DFT results

* amorphous In-Ga mixed oxide with a molar In-to-Ga ratio of 3:1, O atom (bonded to 3 In; to 4 In without the defect; 2.70 Å from the defect) at an O vacancy holding one H (charge +1; as H on metal; the missing O was bonded to 3 In and 1 Ga; nearest metals In at 2.0 Å, In at 2.1 Å, Ga at 2.1 Å, In at 2.7 Å and Ga at 3.7 Å): r2SCAN (remark: such values missed their lab check; a learned potential made the glass) ¹⁷O quadrupolar coupling constant C_Q 6.67 MHz, asymmetry parameter of the nuclear quadrupole interaction 0.54
* polar orthorhombic (Pca21) ZrO₂, (101) film at -1% biaxial strain, lowest unconstrained path found for polarization reversal in 32 formula units: HSE06 on r2SCAN+rVV10 geometries (remark: not checked against measurements; its saddle is one of uniform reversal) ferroelectric switching barrier 42.2 meV per formula unit
* bare Ta(110) slab, surface Ta atom (bonded to 10 Ta, and to N of the adsorbate; 0.3 Å above the adsorbate-free surface's top heavy atom) beside intact adsorbed SiMe3(NMe2), coverage 0.81 per nm²: RPBE ΔSCF on r2SCAN+rVV10 geometries (remark: its lab check passed, but had no case like this) Ta 4f7/2 core-level binding energy (CLBE, Fermi-level reference, aligned to one measured peak) 22.27 eV, Ta 4f7/2 relative binding energy (substrate line set to zero) 0.70 eV
* clean GaP(110), etch step (*P)2(*PF)GaF → the surface without it + GaF(g) (GaF leaving; once the site has reacted with 1 F2), 1.25 nm² cell: r2SCAN+rVV10 (remark: not checked against measurements; a spin crossing wasn't calculated; a structure isn't fully relaxed; it's only for a move to another site; its electronic state is in doubt; the saddle may be that of another motion) activation energy 3.13 eV, reverse barrier from the adsorbed products 1.18 eV
* α-cristobalite SiO2(101) with 4.9 single silanols per nm², band of the torsion of OH bonded to B (mixed with the skeletal bend at B bonded to three O; the lower in wavenumber of 2 such; 2 modes per cell) at the reacting site before the step B-O-H* + Hf(NMe2)4 → B-O-Hf(NMe2)3* + HNMe2 (earlier: BCl3 binds at O-H and loses Cl as HCl, then H2O replaces the grafted group's Cl with OH, releasing HCl (twice)), 1.6 nm² cell: r2SCAN+rVV10 (remark: such values missed their lab check in r2SCAN+rVV10; less sure, as it couples to atoms that were held) intensity-weighted band center in the harmonic approximation 502 cm^-1, harmonic freq. (deuterated, H → D) 442 cm^-1
* ruthenium aluminide (RuAl) in Pm3̄m, no. 221, Br bound to the Ru vacancy, Br next to 8 Al and 6 Ru: r2SCAN Br Bader charge -0.80 e, volume of the Br atom's Bader basin 19.5 Å3
* Langmuir–Hinshelwood step between Ir(hfac)* and H* forming Ir* and Hhfac* on Ir(100), Hhfac: hexafluoroacetylacetone (enol), hfac: hexafluoroacetylacetonate: rev-vdW-DF2 (remark: this method puts whole depositions too far uphill) reaction energy with each species adsorbed separately -0.02 eV
* amorphous In-Ga mixed oxide with a molar In-to-Ga ratio of 2:1, O atom (bonded to 3 In and 1 Ga at 2.00 to 2.18 Å), defect-free, quenched sample 7: r2SCAN (remark: such values missed their lab check; a learned potential made the glass) ¹⁷O quadrupolar coupling constant C_Q -1.06 MHz, asymmetry parameter of the nuclear quadrupole interaction 0.31
* platinum dialuminide (PtAl₂) in Fm3̄m, no. 225, free-standing (110) nanofilm (thickness 2.29 nm), 11 atomic layers: r2SCAN optimized spacing between layers 1 and 2, counted from the top surface 1.990 Å, optimized spacing between layers 2 and 3, counted from the top surface 2.081 Å, optimized spacing between layers 3 and 4, counted from the top surface 2.086 Å
* BPSG with an atomic ratio B:P:Si = 3:2:14 (modeled as Si₂₈B₆P₄O₇₅), reaction P-O + H2S → P-SH + H-O of one molecule with one P-O bond, at one 1.59 Å bond picked as typical, with the attacked P bonded to 4 O, and the leaving O to 1 P and 1 Si at an angle of 129° to the bond, at the transition state: r2SCAN+rVV10 (remark: the glass is a bond-switching model; other bonds change too; the highest of 2 saddles; a higher saddle may lie on the way) net Bader charge of the phosphorus atom under attack 3.44 e, AIM charge on the departing oxygen atom -1.53 e, atoms-in-molecules (AIM) net charge of the molecule's sulfur -0.44 e, net atomic charge of the transferred H from Bader analysis 0.68 e
* gallium arsenide (GaAs) in F4̄3m, no. 216, Ga-site Ti in the core of the 30° Ga-core Shockley partial, Burgers vector 1/6⟨112⟩, line along ⟨110⟩, glide plane (111), core structure: glide set, with its core atoms paired along the line, one defect per 16.0 Å of line: HSE06 on r2SCAN geometries (remark: the same calculation in r2SCAN missed its lab check in Si) defect–dislocation interaction energy, attraction counted as positive, Fermi energy 0.42 eV above the valence band edge 0.41 eV, defect–dislocation interaction energy, attraction counted as positive, Fermi energy 1.27 eV above the valence band edge 0.31 eV
* beta-Ga2O3 in C2/m, N on O's site next to Zn on Ga's site, charge +3, at a 4-fold site of Ga and a 3-fold site of O, C1 but nearly Cs symmetry, local vibrational mode: the 2nd highest of 2, an asymmetric O-N-O stretch: RPBE at r2SCAN's lattice (remark: its lab check passed, but had no case like this; may lie within the host's longitudinal optical band) harmonic frequency ω 809 cm^-1
* monoclinic HfO₂(001) hydroxylated to 7.6 bridged OH groups/nm², O atom (in C4H13HfN2O; bonded to H and Hf, and to Hf of the surface) of the adsorbed product of the step O-Hf(NMe2)3* + H2O → O-Hf(NMe2)2(OH)* + HNMe2 (earlier: Hf(NMe2)4 binds at O-H and loses NMe2 as HNMe2), coverage 0.95 per nm²: HSE06 ΔSCF on r2SCAN+rVV10 geometries (remark: not checked against measurements; the product may have lower forms) XPS chemical shift of O 1s vs. O bonded to 2 H in H₂O(g) -2.96 eV
* rhenium (Re) in P6₃/mmc, no. 194, Li solute: RPBE on r2SCAN geometries (remark: the same calculation in r2SCAN missed its lab check on differences between solutes) equilibrium vacancy-mechanism diffusion activation energy Q, measured from its lowest-energy site 4.59 eV
* GaS in P63/mmc, β-GaS-type structure, in tension along [0001], other stresses relaxed: rev-vdW-DF2 (remark: the same calculation in r2SCAN+rVV10 missed its lab check) ideal strength in tension (first peak of the true stress vs. strain curve) 1.25 GPa
* amorphous SiC:H with a hydrogen content of 42 at.% (simulation cell Si₄₀C₄₄H₆₀), reaction Si-H + H2S → Si-SH + H2 of one molecule with one Si-H bond, at one 1.48 Å bond picked as typical, with the attacked Si bonded to 1 H, 1 C and 2 Si, and the leaving H to 1 Si: transition-state theory on r2SCAN+rVV10 (remark: not checked against measurements; the glass is a bond-switching model; no tunnelling or back reaction) log₁₀(k_0/s⁻¹) at 25 °C, with the zero-point term absorbed into the prefactor k_0 13.5, log10 rate coefficient (s⁻¹, molecule already at the bond, 400 °C) -4.8, log₁₀ k_eff (effective rate per bond in s⁻¹, equilibrium with 1 bar gas, 400 °C) -13.5, log₁₀(k_0/s⁻¹) at 400 °C, with the zero-point term absorbed into the prefactor k_0 13.2, log10 rate coefficient (s⁻¹, molecule already at the bond, 900 °C) 2.9, log₁₀ k_eff (effective rate per bond in s⁻¹, equilibrium with 1 bar gas, 900 °C) -5.1
* α-Al₂O₃(0001), hydroxylated, 15.3 bridging OH groups/nm², reaction O-H* + CoCp(CO)2 → O-Co(CO)2* + CpH (first ligand exchange), 1.37 nm² cell: HSE06-D3(BJ)//r2SCAN+rVV10 (remark: not checked against measurements; other bonds change too) energy of reaction between isolated reactants and isolated products 0.59 eV
* bare tetragonal SrTiO3(001), TiO2-ended, ordered monolayer of the sulfonic acid C6H6O3S (R-SO3H → RSO3* + H*, R = phenyl, H* on a surface anion): r2SCAN+rVV10 on rev-vdW-DF2 geometries (remark: not checked against measurements; a small difference, which magnifies errors) grafting energy per additional molecule between grafting densities of 2.20 and 3.30 nm⁻² (negative = favourable) -3.1 eV, grafting energy per additional molecule between grafting densities of 3.30 and 4.95 nm⁻² (negative = favourable) -1.0 eV
* clean wurtzite ZnO(101̄0), ordered monolayer of the alcohol C4H10O (R-OH → RO* + H*, R = butyl, H* on a surface anion): r2SCAN+rVV10 on rev-vdW-DF2 geometries (remark: this kind of calculation missed its lab check; at one density or more, protons moved, so the layer isn't quite the equation's product) most favourable monolayer density in terms of energy per molecule (of 2.98, 3.98 and 4.47) 3.98 molecules/nm²
* Na_i near the SiO₂/Si₃N₄ interface, 4.4 Å into the amorphous Si3N4 from interface 2, bonded to 4 N at charge +1, bonded to 4 N at charge -1: HSE06 (remark: one site in one model) net spin moment, q = 0 1 μB, d(Na–N), shortest bond of the Na atom, q = 0 2.280 Å, Q(Na) from IAO analysis, charge state 0 0.81 e, Hirshfeld spin moment of the Si atom carrying the most spin, charge state 0 0.29 μB
* alpha-molybdenum ditelluride, Wᵢ defect: HSE06 (remark: this charge state isn't settled) r_min(W–Mo), charge state q = +1 2.59 Å, r_min(W–Mo), charge state q = 0 2.58 Å, r_min(W–Mo), charge state q = -2 2.58 Å
* HfO₂ (Pca2₁) doped with Sn at 6.25% of the cation sublattice, clamped to the polar phase's (001) plane at -2% biaxial strain, in its own lowest orientation, one quasi-random Hf30Sn2O64 cell: LDA (remark: not checked against measurements) pseudocubic lattice parameter, shortest axis 4.878 Å, intermediate pseudo-cubic cell parameter 5.082 Å, longest pseudocubic lattice parameter 5.204 Å
* amorphous In-Ga-Zn oxide (In:Ga:Zn = 1:1:2), O atom (bonded to 1 In, 1 Ga and 2 Zn at 1.85 to 2.31 Å), defect-free, quenched sample 8: r2SCAN (remark: such values missed their lab check; a learned potential made the glass) ¹⁷O quadrupolar coupling constant C_Q -3.42 MHz, asymmetry parameter of the nuclear quadrupole interaction 0.87
* hafnium silicate (HfSiO₄) in I4₁/amd, no. 141, Auᵢ defect: HSE06 (remark: a lower state may be missing; spin-orbit coupling matters here, and is left out; the carriers may be the host's own; less sure for a partly filled d or f shell; the host's gap may be too narrow; this method missed its lab check) (+3/+2) charge transition level above the VBM 1.10 eV, (+3/+2) charge transition level below the CBM 6.14 eV, (+2/+1) charge transition level above the VBM 1.65 eV, (+2/+1) charge transition level below the CBM 5.59 eV, (+1/-1) charge transition level above the VBM 4.52 eV, (+1/-1) charge transition level below the CBM 2.73 eV